First-principles data

Within PET-OMAD-S+D3(BJ) (machine-learned potential), ZnCd2HgSe4 (space group Pmm2) is found to have a bulk modulus of 58 GPa. Co2Ni4In2BC (space group I4/mmm, #139) was studied in PBEsol, where its bulk modulus equals 203 GPa. CaScAu2Ga2 (space group P-3m1, #164) (at p = 4 GPa) was studied in r2SCAN, where its lowest optical phonon at the zone centre (negative if imaginary) equals 72.08 cm⁻¹. Within HSE06, Ca4Rh2NiPdZn2 (space group Cm, #8) is found to have a theoretical band gap of 0.00 eV.